DFT results

Calculations on an O atom (of a hydroxyl; neighbours Zn at 1.92 Å (which has 4 O), In at 2.18 Å (5 O); H at 0.990 Å; 0.99 Å from the defect) at interstitial H (charge +1; as a hydroxyl; nearest metals Zn at 2.4 Å, In at 2.5 Å, Ga at 2.5 Å, Ga at 2.5 Å and Zn at 2.6 Å) in amorphous 2:1:2 indium-gallium-zinc oxide with r²SCAN with half a core hole (remark: such values missed their lab check; a learned potential made the glass) yield an O K-edge absorption onset shift relative to the same atom without the defect of 1.39 eV and an O K-edge XAS centroid shift vs. the same atom in the defect-free structure of 0.99 eV.
With r²SCAN with half a core hole, we obtain for an O atom (of a hydroxyl; neighbours Ga at 1.95 Å (which has 4 O), In at 2.31 Å (5 O), In at 2.37 Å (5 O); H at 0.983 Å; 0.98 Å from the defect) at interstitial H (charge +1; as a hydroxyl; nearest metals Ga at 2.4 Å, Ga at 2.6 Å, In at 2.7 Å, In at 2.8 Å and In at 2.8 Å) in InGaZnO4 (amorphous) (remark: such values missed their lab check; a learned potential made the glass) an O K-edge absorption onset shift relative to the same atom without the defect of 2.18 eV and an O K-edge XAS centroid shift vs. the same atom in the defect-free structure of 1.28 eV.
With r²SCAN with a full core hole, we obtain for an O atom (of a hydroxyl; neighbours In at 2.08 Å (which has 6 O), In at 2.20 Å (5 O); H at 0.971 Å; 0.97 Å from the defect) at interstitial H (charge +1; as a hydroxyl; nearest metals Ga at 2.4 Å, Zn at 2.5 Å, In at 2.5 Å, Zn at 2.7 Å and In at 2.7 Å) in amorphous 4:2:3 indium-gallium-zinc oxide (remark: such values missed their lab check; a learned potential made the glass) an O K-edge absorption onset shift relative to the same atom without the defect of 2.01 eV and an O K-edge XAS centroid shift vs. the same atom in the defect-free structure of 0.90 eV.
With LAK with a full core hole on r²SCAN geometries, we obtain for an O atom (neighbours Zn at 1.87 Å (which has 4 O), Zn at 2.07 Å (4 O), In at 2.10 Å (5 O), Zn at 2.44 Å (5 O); 3.99 Å from the defect) at an O vacancy (charge 0; the missing O was bonded to 1 Ga and 2 Zn; nearest metals Ga at 1.5 Å, Zn at 1.7 Å, Zn at 1.7 Å, Zn at 3.4 Å and Zn at 3.4 Å) in amorphous 1:1:4 indium-gallium-zinc oxide (remark: such values missed their lab check; a learned potential made the glass) an O K-edge absorption onset shift relative to the same atom without the defect of -0.07 eV and an O K-edge XAS centroid shift vs. the same atom in the defect-free structure of -0.39 eV.
With LAK with a full core hole on r²SCAN geometries, we obtain for an O atom (of a hydroxyl; neighbours Zn at 1.97 Å (which has 4 O), In at 2.11 Å (6 O); H at 0.984 Å; 0.98 Å from the defect) at interstitial H (charge +1; as a hydroxyl; nearest metals Zn at 2.5 Å, In at 2.7 Å, Zn at 2.8 Å, Ga at 3.0 Å and Zn at 3.0 Å) in amorphous 1:3:2 indium-gallium-zinc oxide (remark: such values missed their lab check; a learned potential made the glass) an O K-edge absorption onset shift relative to the same atom without the defect of 2.36 eV and an O K-edge XAS centroid shift vs. the same atom in the defect-free structure of 0.89 eV.
Calculations on an O atom (of a hydroxyl; neighbours In at 2.18 Å (which has 5 O), In at 2.19 Å (5 O); H at 0.982 Å; 0.98 Å from the defect) at interstitial H (charge +1; as a hydroxyl; nearest metals In at 2.6 Å, In at 2.6 Å, In at 3.0 Å, In at 3.1 Å and In at 3.2 Å) in amorphous 10:1:1 indium-gallium-zinc oxide with LAK with a full core hole on r²SCAN geometries (remark: such values missed their lab check; a learned potential made the glass; includes a lasting rearrangement of the glass) yield an O K-edge absorption onset shift relative to the same atom without the defect of 2.09 eV and an O K-edge XAS centroid shift vs. the same atom in the defect-free structure of 1.21 eV.
Calculations on an O atom (of a hydroxyl; neighbours Zn at 2.13 Å (which has 4 O), In at 2.19 Å (6 O), In at 2.20 Å (6 O); H at 1.010 Å; 1.01 Å from the defect) at interstitial H (charge +1; as a hydroxyl; nearest metals Zn at 2.4 Å, Zn at 2.6 Å, In at 2.6 Å, In at 2.8 Å and In at 3.0 Å) in amorphous oxide of In and Zn in the atomic ratio 1:1 with r²SCAN with a full core hole (remark: such values missed their lab check; a learned potential made the glass) yield an O K-edge absorption onset shift relative to the same atom without the defect of 1.50 eV and an O K-edge XAS centroid shift vs. the same atom in the defect-free structure of 1.28 eV.
Calculations on an O atom (of a hydroxyl; neighbours Ga at 2.05 Å (which has 5 O), Zn at 2.12 Å (5 O), In at 2.22 Å (5 O); H at 0.984 Å; 0.98 Å from the defect) at interstitial H (charge +1; as a hydroxyl; nearest metals Zn at 2.6 Å, Ga at 2.7 Å, Zn at 2.8 Å, Zn at 2.8 Å and In at 2.9 Å) in amorphous In-Ga-Zn oxide (In:Ga:Zn = 5:1:6) with LAK with a full core hole on r²SCAN geometries (remark: such values missed their lab check; a learned potential made the glass) yield an O K-edge absorption onset shift relative to the same atom without the defect of 2.55 eV and an O K-edge XAS centroid shift vs. the same atom in the defect-free structure of 0.92 eV.
Calculations on an O atom (of a hydroxyl; neighbours Zn at 2.05 Å (which has 4 O), In at 2.16 Å (6 O), In at 2.16 Å (6 O); H at 1.015 Å; 1.01 Å from the defect) at interstitial H (charge +1; as a hydroxyl; nearest metals Zn at 2.2 Å, Zn at 2.3 Å, In at 2.7 Å, In at 2.7 Å and In at 2.8 Å) in amorphous In-Ga-Zn oxide (In:Ga:Zn = 4:1:1) with r²SCAN with a full core hole (remark: such values missed their lab check; a learned potential made the glass; includes a lasting rearrangement of the glass) yield an O K-edge absorption onset shift relative to the same atom without the defect of 1.47 eV and an O K-edge XAS centroid shift vs. the same atom in the defect-free structure of 1.17 eV.
With LAK with a full core hole on r²SCAN geometries, we obtain for an O atom (of a hydroxyl; neighbours Ga at 1.88 Å (which has 4 O), Ga at 2.08 Å (5 O); H at 0.977 Å; 0.98 Å from the defect) at interstitial H (charge +1; as a hydroxyl; nearest metals Ga at 2.4 Å, Ga at 2.5 Å, Ga at 2.5 Å, Ga at 2.7 Å and Ga at 2.8 Å) in Ga2O3 (amorphous) (remark: such values missed their lab check; a learned potential made the glass) an O K-edge absorption onset shift relative to the same atom without the defect of 1.42 eV and an O K-edge XAS centroid shift vs. the same atom in the defect-free structure of 1.25 eV.
Calculations on an O atom (neighbours In at 2.12 Å (which has 6 O), In at 2.17 Å (5 O), In at 2.26 Å (6 O), In at 2.27 Å (5 O); 2.76 Å from the defect) at an O vacancy (charge +2; the missing O was bonded to 2 In and 1 Ga; nearest metals In at 2.4 Å, In at 2.5 Å, Ga at 3.0 Å, In at 3.2 Å and Ga at 3.4 Å) in amorphous oxide of In and Ga in the atomic ratio 3:1 with r²SCAN with half a core hole (remark: such values missed their lab check; a learned potential made the glass) yield an O K-edge absorption onset shift relative to the same atom without the defect of -0.02 eV and an O K-edge XAS centroid shift vs. the same atom in the defect-free structure of 0.03 eV.
Calculations on an O atom (neighbours Zn at 2.08 Å (which has 4 O), In at 2.14 Å (5 O), In at 2.15 Å (5 O), In at 2.28 Å (6 O); 2.69 Å from the defect) at an O vacancy (charge 0; the missing O was bonded to 2 In and 2 Zn; nearest metals In at 1.4 Å, Zn at 1.8 Å, Zn at 2.6 Å, In at 2.6 Å and Zn at 3.1 Å) in amorphous In-Ga-Zn oxide (In:Ga:Zn = 5:1:3) with r²SCAN with a full core hole (remark: such values missed their lab check; a learned potential made the glass) yield an O K-edge absorption onset shift relative to the same atom without the defect of -0.16 eV and an O K-edge XAS centroid shift vs. the same atom in the defect-free structure of -0.16 eV.
Calculations on an O atom (of a hydroxyl; neighbours In at 2.20 Å (which has 5 O), In at 2.27 Å (6 O), In at 2.42 Å (6 O); H at 0.970 Å; 0.97 Å from the defect) at interstitial H (charge +1; as a hydroxyl; nearest metals In at 2.6 Å, In at 2.7 Å, In at 2.7 Å, Zn at 2.8 Å and Ga at 3.2 Å) in amorphous 2:1:1 indium-gallium-zinc oxide with r²SCAN with a full core hole (remark: such values missed their lab check; a learned potential made the glass) yield an O K-edge absorption onset shift relative to the same atom without the defect of 2.18 eV and an O K-edge XAS centroid shift vs. the same atom in the defect-free structure of 0.80 eV.
With LAK with a full core hole on r²SCAN geometries, we obtain for an O atom (of a hydroxyl; neighbours In at 2.17 Å (which has 6 O), In at 2.24 Å (6 O), In at 2.28 Å (6 O); H at 0.988 Å; 0.99 Å from the defect) at interstitial H (charge +1; as a hydroxyl; nearest metals In at 2.3 Å, Ga at 2.6 Å, In at 2.6 Å, In at 2.7 Å and Ga at 2.9 Å) in amorphous 2:2:1 indium-gallium-zinc oxide (remark: such values missed their lab check; a learned potential made the glass) an O K-edge absorption onset shift relative to the same atom without the defect of 2.01 eV and an O K-edge XAS centroid shift vs. the same atom in the defect-free structure of 1.03 eV.
With r²SCAN with a full core hole, we obtain for an O atom (neighbours Zn at 1.89 Å (which has 4 O), In at 2.06 Å (5 O), In at 2.14 Å (5 O), In at 2.52 Å (6 O); 3.4 Å from the defect) at an O vacancy (charge 0; the missing O was bonded to 2 In, 1 Ga and 1 Zn; nearest metals In at 1.5 Å, In at 1.7 Å, Ga at 2.3 Å, Zn at 2.9 Å and Ga at 3.4 Å) in amorphous In-Ga-Zn oxide (In:Ga:Zn = 3:1:2) (remark: such values missed their lab check; a learned potential made the glass; includes a lasting rearrangement of the glass) an O K-edge absorption onset shift relative to the same atom without the defect of -0.10 eV and an O K-edge XAS centroid shift vs. the same atom in the defect-free structure of 0.33 eV.
Calculations on an O atom (of a hydroxyl; neighbours Zn at 1.98 Å (which has 4 O), Zn at 2.09 Å (4 O), Zn at 2.13 Å (5 O); H at 1.026 Å; 1.03 Å from the defect) at interstitial H (charge +1; as a hydroxyl; nearest metals Zn at 2.3 Å, Zn at 2.3 Å, Zn at 2.5 Å, Zn at 2.5 Å and In at 2.6 Å) in amorphous oxide of In and Zn in the atomic ratio 1:3 with LAK with a full core hole on r²SCAN geometries (remark: such values missed their lab check; a learned potential made the glass) yield an O K-edge absorption onset shift relative to the same atom without the defect of 1.75 eV and an O K-edge XAS centroid shift vs. the same atom in the defect-free structure of 1.03 eV.
With r²SCAN with half a core hole, we obtain for an O atom (of a hydroxyl; neighbours Zn at 1.94 Å (which has 4 O), Zn at 2.03 Å (5 O), Zn at 2.07 Å (4 O); H at 1.020 Å; 1.02 Å from the defect) at interstitial H (charge +1; as a hydroxyl; nearest metals Zn at 2.2 Å, Zn at 2.4 Å, Zn at 2.4 Å, Ga at 2.6 Å and Zn at 2.8 Å) in amorphous In-Ga-Zn oxide (In:Ga:Zn = 1:3:6) (remark: such values missed their lab check; a learned potential made the glass; includes a lasting rearrangement of the glass) an O K-edge absorption onset shift relative to the same atom without the defect of 2.31 eV and an O K-edge XAS centroid shift vs. the same atom in the defect-free structure of 1.52 eV.